DFT-PBEsol gives the band of the O-H stretch of OH bonded to Si (the lower in wavenumber of 2 such; one mode per cell) at the reacting site after the step O-SiMe3* + Si2Cl6 → O-Si(SiCl3)Cl2* + SiMe3Cl (earlier: SiMe3(NMe2) binds at O-H and loses NMe2 as HNMe2; SiCl3 = trichlorosilyl) on (101)-oriented alpha-cristobalite SiO2 with 4.9 Q3 Si-OH surface sites per nm² (simulation cell of 1.6 nm²) (remark: not checked against measurements; the product may have lower forms) an infrared intensity per cell for polarization perpendicular to the surface of 6.7 km/mol.

r2SCAN+rVV10 predicts that the band of the bend of OH bonded to two Al (the highest in wavenumber of 3 such; 3 modes per cell) at the reacting site before the step O-H* + Si(nPr)Cl3 → O-Si(nPr)Cl2* + HCl on hydroxylated α-Al2O3(0001) slab bearing 15.3 bridging OH per square nanometer of surface (simulation cell of 1.4 nm²) (remark: not checked against measurements) has an infrared intensity per cell for polarization perpendicular to the surface of 30 km/mol.

DFT-PBEsol predicts that the band of the O-H stretch of hydrogen-bonded OH bonded to In and Zr (one mode per cell) at the reacting site after the step O-ZrCl3* + H2O → O-ZrCl2(OH)* + HCl (earlier: ZrCl4 binds at O-H and loses Cl as HCl) on amorphous InGaZnO4 with 6.9 OH per nm² (1.2 nm² cell) (remark: not checked against measurements; one small patch, and a learned potential made the glass; other bonds also changed, which the equation doesn't show; the product may have lower forms; rough, from few k-points) has an in-plane IR intensity per cell (x + y) of 1200 km/mol.

r2SCAN+rVV10 predicts that the band of the bend of SiH bonded to three Si (mixed with the bend of SiH bonded to Ge and two Si; one mode per cell) beside the reacting site before the step SiH2Cl2(g) → SiHCl2* + H* (at two bonded surface atoms (bare Ge and bare Ge)) on otherwise H-covered Si(110) (1.3 nm² cell) (remark: not checked against measurements) has an infrared intensity per cell for polarization perpendicular to the surface of 0.0 km/mol.

DFT-PBEsol predicts that the band of the rock of NH2 bonded to Si (mixed with the Si-N stretch of NH2 bonded to Si; the higher in wavenumber of 2 such; 4 modes per cell) at the reacting site after the step N-H* + MoF6 → N-MoF5* + HF on (0001) surface of β-Si3N4 bearing 6.0 NH2 and 6.0 NH per square nanometer (simulation cell of 1.5 nm²) (remark: not checked against measurements; other bonds also changed, which the equation doesn't show; the product may have lower forms; rough, from few k-points) has an in-plane IR intensity per cell (x + y) of 310 km/mol.

DFT-PBEsol predicts that the band of the O-H stretch of hydrogen-bonded OH bonded to two Hf (the higher in wavenumber of 2 such; one mode per cell) at the reacting site after the step O-H* + MoO2Cl2 → O-MoO2Cl* + HCl on amorphous HfO2 with 6.7 OH per nm² (1.2 nm² cell) (remark: not checked against measurements; one small patch, and a learned potential made the glass; the product may have lower forms) has an infrared intensity per cell for polarization perpendicular to the surface of 41 km/mol.